{"compound": "BeB₂C₂", "space_group": "Pnnm", "method": "DFT-HSE06", "atomic volume [Å³ per atom]": 7.4}